Calculated properties

Within r2SCAN, the Hf-Ru-Cu compound HfRu5Cu2 (I4/mmm) is found to have a volume of 14 Å³ per atom.
Lu2TiO5 (lutetium titanium oxide) (Pnma) was studied in r2SCAN+U, where its formation energy equals -3.7 eV per atom.
Within r2SCAN, Mg3VO4 (magnesium vanadium oxide) (P6_3/mmc) is found to have a formation energy of -2.8 eV per atom.
Hf2Se5 (hafnium selenide) (Pmm2) was studied in r2SCAN+rVV10, where its formation energy equals -1.2 eV per atom.
Within G0W0 from r2SCAN (with r2SCAN's spin-orbit coupling added), AsSe2 (P2_1) is found to have a computed least direct gap by G0W0 with spin-orbit coupling of 1.58 eV and a computed excess of the least direct gap over the band gap by G0W0 with spin-orbit coupling of 0.05 eV.
MoMn2C (molybdenum manganese carbide) (Pnma) was studied in r2SCAN, where its shear modulus equals 98 GPa and its Young's modulus equals 248 GPa.
The (551) surface of cubic K2SiH6 (Fm-3m) was studied in r2SCAN, where its surface energy equals 0.2 J/m².
the Nb-Fe-Pd compound Nb5Fe4Pd (C2/m) was studied in r2SCAN, where its density equals 8.71 g/cm³, its energy above competing phases equals 62 meV/atom, its cohesive energy equals 5.53 eV/atom and its states at Fermi level equals 1.00 per eV per atom.